According to r²SCAN+rVV10, the reaction O-H* + Zr(NMe2)4 → O-Zr(NMe2)3* + HNMe2 (Zr(NMe2)4 = tetrakis(dimethylamido)zirconium) at a full inhibitor layer of (dimethylamino)trimethylsilane (bound by SiMe3(NMe2) + H* → SiC3H9* + C2H7N; 2.8 per nm²) on amorphous SiO$_2$ with 4.1 OH/nm² (1.45 nm² cell) (remark: not checked against measurements; one patch of a glass that a learned potential made; the slab has a lower form) has a transition-state energy (relative to the separated reactants) of 0.74 eV, an activation barrier (from the adsorbed state) of 1.48 eV, a reaction energy (from the separated reactants to the adsorbed products) of -0.09 eV and a reaction energy (from the separated reactants to the separated products) of 0.12 eV.
At the optB88-vdW//r²SCAN+rVV10 level, the reaction Hf(NMe2)4 → C8H23HfN4* + H* (by C-H scission; Hf(NMe2)4 = tetrakis(dimethylamido)hafnium) at a full inhibitor layer of benzenethiol (bound by PhSH → C6H5* + S* + ½ H2; 1.9 per nm²), less one molecule per cell, on clean Ru(0001) (1.57 nm² cell) (remark: not checked against measurements) shows a transition-state energy (relative to the separated reactants) of -0.90 eV, an activation barrier (from the adsorbed state) of 0.61 eV, a shift of the transition-state energy by the inhibitor (inhibited less uninhibited surface, each at its best site) of 1.83 eV and a reaction energy (from the separated reactants to the adsorbed products) of -1.73 eV.